Calculated properties

WC gives a slab cut parallel to the (001) plane of AlPt2Mg (about 10 Å thick (on the ordered crystal's own axes)) (remark: doubtful) an electronic density of states near the Fermi level (within about 0.2 eV) of 0.402 states/eV per atom. SevenNet-0 (machine-learned potential) predicts that the neutral point defect F_i in ZrHfGe2O8 in C2, No. 5 (24-atom cell, from the pure elements) has an E_form of 1.5 eV. DFT (LDA) predicts that MgNa4Te2BrCl in I4mm, No. 107 has a formation energy of -1.2 eV/atom. DFT-PBEsol gives a (10-11) film of AlB2 (about 12 Å thick, with Mn for the outermost Al) a magnetization M of 0.3 Bohr magnetons per atom. DFT-PBE predicts that a freestanding sheet of MnPS3 (manganese thiophosphate) has an IP of 5.3 eV. In experiments on unstrained NbP (β, I41md), a = 3.34, c = 11.408 Å. DFT-PBEsol gives NbP (niobium monophosphide) in I4_1md, No. 109 (under +1% of biaxial strain in the (001) plane) a lattice constant a of 3.354 Å and a unit-cell edge length c of 11.20 Å. PBE+D3(BJ) predicts that Sn3MgO4 in Pmm2, No. 25 has a directional harmonic mean hole mass ⟨1/mh*⟩⁻¹ of 0.650 m_0. HSE06@PBE gives a baddeleyite-type TaNO(001) slab (10.1 Å film) an EA of 4.5 eV. PBE+D3(BJ) predicts that InBi2SbTe6 in Cm, No. 8 has a calculated band gap of 0.0 eV. PET-OMat-S (machine-learned potential) predicts that Ni5Pd2 in C2/m, No. 12 (remark: without LO-TO splitting) has a highest-frequency Γ mode without LO–TO splitting of 272 1/cm. PBE+D3(BJ) predicts that Pt2HfSeS4Te in Cm, No. 8 has an energy relative to the composition-weighted average of HfPt2Se5Te and HfPt2S5Te in their Cm forms of -17.45 meV/atom. DFT-PBE predicts that Bi substituting for Hf (site 2 of 3) in HfTaCN in P1 (1 in 6) (remark: doubtful: it includes the strain energy of another functional's geometry) has a substitutional energy of 7.8 eV. DFT-PBE predicts that HfCoNiSi2 in I-4m2 has a lattice constant a of 3.735 Å, a unit-cell edge length c of 9.696 Å, a density ρ of 8.650 g/cm³, a mean distance to the closest neighbouring atom of 2.382 Å and a shortest interatomic distance of 2.257 Å. In the lab, undoped ZnSe (F-43m) shows a band gap of 2.6 eV (300 K). HSE06@PBE predicts that a neutral Zn interstitial in zinc-blende ZnSe in F-43m (32-atom cell) has a calculated largest gap near EF of 1.125 eV and a calculated energy of the lowest unoccupied state relative to the highest occupied state of 0.483 eV. SevenNet-l3i5 (machine-learned potential) gives TiW2NbO8 in Pmmm (remark: doubtful: it relaxed to a cell whose proportions differ from the given one's by over 8%) a volume of 12 Å³ per atom. DFT-PBE gives an ordered Sn0.25Si0.75(001) slab in Pmma, No. 51 (11.4 Å film, hydrogen-capped) an electronic density of states near the Fermi level (within about 0.2 eV) of 0.049 states/eV per atom.